SiH3 adsorbed on Si-terminated MnP-type RhSi(011) (axes b < a < c) precovered with 8.8 CH3 per nm², 1.58 nm² cell; rev-vdW-DF2 (remark: the layer has a lower arrangement that the search missed; the search may have missed a lower arrangement of the layer); shortest bond from adsorbate Si to surface Rh: 2.33 Å; shortest bond from adsorbate H to surface Rh: 1.72 Å; longest Si-H bond length within the adsorbate: 1.69 Å